Computed values

r2SCAN+rVV10 gives the etch step *HfF3 + HF(g) → *HfF3-F + H (on 1 O) (HF splitting its H-F bond; once the site has reacted with 3 HF) on amorphous HfO2 with an unpassivated surface (surface unit cell of 1.19 nm²) (remark: one patch of a glass that a learned potential made; other bonds change too; the product isn't quite the equation's) a ΔZPE of reaction (separated reactants → product) of 0.11 eV.

r2SCAN+rVV10 gives the etch step (*Si)2SiBr2 + H(g) → (*Si)SiHBr2 + *Si• (H• breaking the Si-Si back bond; once the site has reacted with 1 Br2) on Si(100)-(2×1) passivated with one Br per dimer atom (two per dimer) (surface unit cell of 1.18 nm²) (remark: includes the strain of a crowded layer; one ligand starts as a bridge to another atom; other bonds change too) a ΔZPE of reaction (separated reactants → product) of 0.19 eV.

r2SCAN+rVV10 gives the etch step *TiCl2 + *O + HF(g) + H2O(g) → *TiCl2-F + *O-H + H2O(g) (HF splitting its H-F bond over TiCl2 and O, with H2O as the proton's relay) on chlorinated rutile TiO2(110) surface with 2.6 terminal and 2.6 bridging Cl atoms per nm² (site with one Ti initially coordinated to four O (1.83, 1.84, 1.96, 2.01 Å) and two Cl (2.47, 2.50 Å), 1.15 nm² surface cell) (remark: includes the strain of a crowded layer; other bonds change too; sensitive to the slab's thickness; the product isn't quite the equation's) a reaction ZPE change, ΔZPE_rxn (separated products minus separated reactants) of 0.14 eV.

r2SCAN+rVV10 gives the etch step (*N)3Si(NH2) + H2O(g) → (*N)3Si(OH) + NH3(g) (H2O replacing NH2) on a-Si3N4 (NH2 areal density = 4.3 nm⁻², NH areal density = 4.3 nm⁻²) (Si site, reactant r(Si-N) = 1.72, 1.75, 1.77, 1.77 Å, rupture of the 1.72 Å bond, A_cell = 1.16 nm²) (remark: its edge-sharing tetrahedra may be unusually reactive; one patch of a glass that a learned potential made; one site of one small amorphous model; the surface is metastable, as it has a lower form) a zero-point correction ΔE_ZPE to the energy of reaction from isolated reactants to isolated products of 0.03 eV.

r2SCAN+rVV10 gives the etch step ClF3(g) → ClF2 (on 2 Ni) + F (on 1 Ni) (ClF3 breaking its Cl-F bond) on bare NiO(100) (1.38 nm² cell) (remark: no Hubbard U) a ΔZPE of reaction (separated reactants → product) of 0.00 eV.

r2SCAN+rVV10 predicts that the etch step HBr(g) → Br (on 1 Mg) + H (on 1 O) (HBr splitting its H-Br bond, starting over Mg and O) on clean MgO(100) (surface unit cell of 1.41 nm²) has a ΔZPE of reaction (separated reactants → product) of 0.14 eV.

r2SCAN+rVV10 predicts that the etch step (*Ge)2(*SiH)GeH + H2O2(g) → (*Ge)(*SiH)GeH(OH) + *Ge(OH) (H2O2 breaking the Ge-Ge back bond) on Si0.5Ge0.5(100)(2×1) with one H per dimer atom (surface unit cell of 1.22 nm²) (remark: one random arrangement of the alloy; other bonds change too) has a ΔZPE of reaction (separated reactants → product) of 0.04 eV.

r2SCAN+rVV10 predicts that the reaction 2 As (top layer) → As2(g) + a dimer vacancy (desorption of a group V dimer) at the two atoms of one dimer (bare As and bare As) on clean Si(001)-2×1, strained by +3.0% in its plane, with its top layer of As (surface cell area 2.51 nm²) (remark: for the first to leave a perfect terrace) has a zero-point correction to ΔE_rxn, to the separated products of -0.07 eV.

r2SCAN+rVV10 gives the etch step *RuO3 + *Cl → RuO3Cl(g) (the Ru is an adatom, and takes Cl from the terrace) on Ru(0001) with a terrace Cl density of 1.0 per nm² (surface unit cell of 1.01 nm²) (remark: the open-shell product is less sure) a ZPVE correction to the reaction energy to the isolated products of -0.04 eV.

r2SCAN+rVV10 gives the etch step HBr(g) → Br (on 3 Ti) + H (on 3 Ti) (HBr breaking its H-Br bond) on bare Ti(0001) surface (surface unit cell of 1.19 nm²) (remark: r2SCAN+rVV10's magnetism here may be an artefact) a ΔZPE of reaction (separated reactants → product) of 0.05 eV.

r2SCAN+rVV10 gives the etch step CCl4(g) → CCl3 (on 2 Co) + Cl (on 3 Co), where the CCl3 is held only through its Cl, with no bond from its C to the surface (CCl4 breaking its C-Cl bond) on bare Co(0001) surface (surface unit cell of 0.84 nm²) (remark: a far lower form of the product probably exists; a structure isn't fully relaxed) a ΔZPE of reaction (separated reactants → product) of -0.02 eV.

r2SCAN+rVV10 predicts that the reaction B2H6 → H* + B2H5* (dissociative adsorption) on bare Rh(111) surface (surface cell area 0.99 nm²) (remark: other bonds change too; r2SCAN+rVV10's magnetism here may be an artefact) has a ΔZPE of reaction (separated reactants → product) of -0.17 eV.